| Compound | Space group | Method | CIELAB lightness | a* | CIE 1976 b* coordinate | Chroma C* |
|---|---|---|---|---|---|---|
| Y2Cu3Au | Imm2 | DFT (r2SCAN) | 83 | 2 | 16 | 17 |
| Y2Ni4GeP3 | P-4m2 | DFT (r2SCAN) | 74 | -2 | 3 | 3 |
| yttrium copper oxide YCuO3 | P6_3cm | DFT (r2SCAN) | 63 | -3 | 30 | 31 |
| Ca-Cu-Zn compound CaCuZn11 | C2/m | DFT (r2SCAN) | 88 | 0.00 | 0.00 | 0.00 |
| tantalum iron boride TaFeB4 | P6/mmm | DFT (r2SCAN) | 77 | 2 | -4 | 4 |
| AgAu6Sb | Fmmm | DFT (r2SCAN) | 86 | 1 | 6 | 6 |
| platinum indium germanide Pt6InGe | P4/mmm | DFT (r2SCAN) | 83 | -2 | -1 | 3 |
| V-Rh-Ir compound VRhIr2 | Ama2 | DFT (r2SCAN) | 86 | 0.00 | -2 | 2 |
| lanthanum cobalt ruthenium phosphide La2Co3RuP4 | P-4m2 | DFT (r2SCAN) | 76 | 0.00 | 7 | 7 |
| YbTaH7 | P21/m | DFT (r2SCAN) | 52 | 2 | 4 | 4 |
| strontium palladium hydride Sr2PdH6 | I4/mmm | DFT (r2SCAN) | 81 | -10 | 37 | 39 |
| V-Ni-Pt compound VNiPt2 | Pmmn | DFT (r2SCAN) | 87 | 0.00 | 0.00 | 1 |
| Y-Zn-Sn compound Y2Zn2Sn | Cmmm | DFT (r2SCAN) | 76 | 2 | 3 | 4 |
| TmNiAl4 | Cmcm | DFT (r2SCAN) | 81 | -1 | -1 | 1 |
| calcium gold germanide Ca2Au6Ge | Fm-3m | DFT (r2SCAN) | 85 | -3 | -5 | 5 |
| BaPdSnSb | Cmcm | r²SCAN+rVV10 | 77 | 1 | 8 | 8 |
| Mo3AuN | Pm-3m | DFT (r2SCAN) | 83 | -4 | 4 | 5 |
| Ti-Re-Zn compound Ti2ReZn | P4/mmm | DFT (r2SCAN) | 75 | 3 | -5 | 6 |
| Zr3SiO | Cmcm | DFT (r2SCAN) | 77 | -2 | 6 | 7 |
| gold germanide Au2Ge3 | P6_3/mmc | DFT (r2SCAN) | 89 | 0.00 | 3 | 3 |
| La-Rh-Zn-In compound La2Rh5Zn2In | P4/mbm | DFT (r2SCAN) | 76 | 0.00 | 7 | 7 |
| Y2S | P-3m1 | r²SCAN+rVV10 | 75 | 3 | 7 | 8 |
| Ti4Au2CN | P-3m1 | DFT (r2SCAN) | 76 | -1 | 2 | 2 |
| RhPt6Zn | P4/mmm | DFT (r2SCAN) | 88 | 0.00 | 5 | 5 |
| calcium indium germanide Ca2InGe2 | P4/mbm | DFT (r2SCAN) | 75 | 0.00 | -2 | 2 |
| Zr-Co-Ag compound Zr6Co2Ag | Immm | DFT (r2SCAN) | 79 | 1 | 2 | 2 |
| Th-Sc-Zn-Ga compound ThScZn2Ga2 | P-3m1 | DFT (r2SCAN) | 79 | 1 | 5 | 5 |
| Y-Ni-Al compound Y6NiAl2 | P-62m | DFT (r2SCAN) | 74 | -2 | -2 | 3 |
| Mn6CoNi | P4/mmm | DFT (r2SCAN) | 83 | -2 | 6 | 6 |
| Li2CeFeH8 | P2/m | DFT (r2SCAN) | 50 | 3 | -5 | 5 |
| copper palladium sulfide CuPdS2 | Pmna | DFT (r2SCAN) | 68 | -1 | 2 | 3 |
| V-Fe-Rh compound VFeRh2 | I4/mmm | DFT (r2SCAN) | 85 | 0.00 | -2 | 2 |